Computed values

| crystal | space group | system | experiment | method | remark | result |
|---|---|---|---|---|---|---|
| intermetallic CoAg₂Cu₂ | #139 | - | - | PBEsol+DMFT | - | largest paramagnetic-state d-shell local moment at long times 1.494 Bohr magnetons; largest instantaneous d-shell magnetic moment 1.791 Bohr magnetons; quasiparticle mass enhancement 1/Z 5.542 |
| Sn₇Si₉ (tin silicide) | #8 | neutral vacancy on the silicon sublattice (V(Si)) (site 4 of 9), in the silicon-rich limit, using a cell of 48 atoms | - | r²SCAN | doubtful: a label or description may not fit the structure that was computed | defect formation energy -0.2 eV |
| MgCd₄O₅ (magnesium cadmium oxide) | - | (001) thin film, t ≈ 9 Å, outermost Cd atoms replaced with Zn | - | DFT-LDA | - | electron affinity (EA) 5.5 eV |
| Ag2ZnSnS4 | I-42m | - | a = 5.786, c = 10.829 Å (pirquitasite, stannite type) | r²SCAN | - | unit-cell edge length a 5.484 Å; c 12.18 Å |
| Ta₂WMoS₈ (tantalum tungsten molybdenum sulfide) | #44 | - | - | r²SCAN | - | density of states within about 0.4 eV of the Fermi energy 0.335 states/eV per atom |
| CdK₂SiTe₄ | #121 | (100) face, film thickness 8.5 Å | - | HSE | - | calculated energy gap 2.5 eV |
| MgCa₅Te₄S₂ | #12 | - | - | HSE | - | hole effective mass (harmonic mean over directions) 0.366 m_0 |
| In2GeTe6 | C2/c | (100) surface, 12.4 Å film | - | HSE | - | calculated energy gap 0.6 eV |
| In₃GaP₄ (indium gallium phosphide) | #160 | phosphorus-site antimony (Sb(P)) (site 4 of 8), sublattice concentration 1/24 | - | SG4 | - | calculated energy of the lowest unoccupied state relative to the highest occupied state 0.184 eV |
| BaSrRhO₃ (barium strontium rhodium oxide) | #12 | - | - | HSE | doubtful: it includes the strain energy of another functional's geometry | formation energy per atom -2.0 eV per atom |
| intermetallic Ca₃Cu₄ | #148 | copper-site gold (Au(Cu)) (site 1 of 3), sublattice concentration 1/16 | - | r²SCAN | - | substitution energy E_sub -1.6 eV |
| intermetallic MgScPd₄Sn₂ | #166 | (112̄0) face, film thickness 9.1 Å | - | HSE | - | E_vac − EF 4.1 eV |
| V₂ZnN (vanadium zinc nitride) | #194 | - | - | GGA-PBEsol | - | calculated energy gap 0.0 eV |
| La₂Cu₂P₃ (lanthanum copper phosphide) | #2 | neutral vacancy on the lanthanum sublattice (V(La)) (10-fold site), supercell size: 28 atoms | - | r2SCAN+SOC | - | density of states within about 0.4 eV of the Fermi energy 0.436 states/eV per atom |
| La4Al2O | I4/mmm | - | - | r²SCAN | - | bulk modulus B 54 GPa |
| Al₄InAs₃Sb₂ | #8 | (010) face, film thickness 4.2 Å | - | HSE12 | - | electron affinity (EA) 3.4 eV |